DFT results

With r2SCAN+U, we obtain for Ni2TiO5 (space group P1) a maximum atomic magnetic moment μ_max of 1.24 Bohr magnetons, a μ_0M_s of 0.30 T, a magnitude of the spin polarisation of the Fermi-level density of states of 100 % and an energetic preference for ferromagnetism over the lowest-lying alternative ordering of 20.3 meV per magnetic atom.
With r2SCAN, we obtain for Cu₂IrO₄ (space group P2/m, monoclinic) a maximum atomic magnetic moment μ_max of 0.65 Bohr magnetons, a μ_0M_s of 0.13 T, a magnitude of the spin polarisation of the Fermi-level density of states of 99 % and an energetic preference for ferromagnetism over the lowest-lying alternative ordering of -15 meV per magnetic atom.